At the PET-OMAD-S (machine-learned potential) level, MgAgAl (Cmcm, no. 63) (remark: without LO-TO splitting) shows a highest-frequency Γ mode without LO–TO splitting of 401 1/cm.

At the HLE17 level, ordered GeS0.25Se0.25Te0.5 (R3m, no. 160) shows a harmonic average of the effective mass of holes over crystal directions of 0.470 mₑ.

According to HSE, Lu3GeSe2 (Immm) (on the lattice of Sc3GeSe2) has a density of states within about 0.2 eV of the Fermi energy of 0.188 states/eV per atom.

At the MS-B86bl level, NbMoNi4Si6 (Pm, no. 6) shows a density of states within about 0.4 eV of the Fermi energy of 0.378 states/eV per atom.

At the PET-MAD-S 1.6 (machine-learned potential) level, Ag2Rh5 (I4/mmm, no. 139) shows a lowest zone-centre optic mode frequency (negative when imaginary) of 65.05 1/cm.

According to HSE, La4Cu4O4SSe3 (P4mm, no. 99) has a theoretical band gap of 2.7 eV.

According to GW (G0W0 from PBEsol), Ba2SrWO6 (Fm-3m) (on the lattice of Ba2CaWO6) has a theoretical direct gap E_g,dir of 4.570 eV.

According to GGA-PBEsol, LiMgLaPd2 (I-4m2) (+1.6% uniaxial strain along [100], other dimensions held) has a density of states within about 0.2 eV of the Fermi energy of 0.487 states/eV per atom, an E_strain of 1.471 meV/atom and an applied uniaxial stress (σ > 0 for tension) of 1.479 GPa.